Formula  Symmetry  Method  Bulk elastic modulus [GPa]
intermetallic La2Ni2Ga  Cmmm, no. 65  PET-OMat-S (machine-learned potential)  63
Na2ZnSnS4 (sodium zinc tin sulfide)  I-42m, no. 121  MACE-MPA-0+D3(BJ) (machine-learned potential)  40
AlBiS2 (aluminum bismuth sulfide)  P2/c, no. 13  PET-OMat-S (machine-learned potential)  69
BaNiO2  P3121  PET-OMat-S+D3(BJ) (machine-learned potential)  84
Fr3YLu2S6 (francium yttrium lutetium sulfide)  C2/m, no. 12  PBEsol  47
KTlSe2 (potassium thallium selenide)  I4/mcm, no. 140  HSE06  20
BaLaCuS3 (barium lanthanum copper sulfide)  Cmcm, no. 63  PET-OMat-S+D3(BJ) (machine-learned potential)  52
Cs2AgIrCl6 (cesium silver iridium chloride)  Fm-3m, no. 225  PBEsol  37
intermetallic Pt3CuAl2  P4/mmm, no. 123  PBEsol  210
intermetallic Ti5Ru6Al  Immm, no. 71  PBEsol  232
ordered Mg0.75Zn0.25O  Cmmm, no. 65  MACE-MPA-0 (machine-learned potential)  154
Hf3C (hafnium carbide)  P6_322, no. 182  SevenNet-l3i5 (machine-learned potential)  107
intermetallic SrRhGa3  I4mm, no. 107  PET-MAD-S 1.6 (machine-learned potential)  66
intermetallic La3Al3Ga  Imm2, no. 44  PBEsol  51
intermetallic NbMo6  R-3, no. 148  MACE-MPA-0 (machine-learned potential)  304
La2LuScO6 (lanthanum lutetium scandium oxide)  P-6m2, no. 187  PBEsol  143
V3Mo2  R-3m  PBEsol  230
ordered K2Na0.5Li0.5BP2  Cm, no. 8  PBEsol  23
intermetallic Sc3PdSn2  P4/mmm, no. 123  SevenNet-l3i5 (machine-learned potential)  74
TaPt2Ni  Pmmn  PET-OMat-S (machine-learned potential)  247
intermetallic CrRh  P4/mmm, no. 123  MACE-MPA-0 (machine-learned potential)  185
LaNi2GeN  Cmcm, no. 63  PBEsol  154
intermetallic Pd2Pt5Au3Ag  Cm, no. 8  EAM (force field)  228
BaNi3P2  C2/m  SevenNet-0 (machine-learned potential)  95
intermetallic LiAgCu16  C2/m, no. 12  PET-MAD-S 1.6 (machine-learned potential)  121
RuWO5 (ruthenium tungsten oxide)  Pmma, no. 51  PBEsol  203
intermetallic YZn2Al2  I4/mmm, no. 139  GAM  90
Ba2CuAgAs2 (barium copper silver arsenide)  Amm2, no. 38  PET-MAD-S 1.6 (machine-learned potential)  40
Cd2Hg2Zn4Se5S3  Pm  Stillinger-Weber (force field)  67
MgHg3SeTe3  Pmm2  MACE-MPA-0 (machine-learned potential)  36
intermetallic FrNa2Bi  Pmmn, no. 59  PET-MAD-S 1.6 (machine-learned potential)  11
intermetallic ScRuIn  I4mm, no. 107  PBEsol  128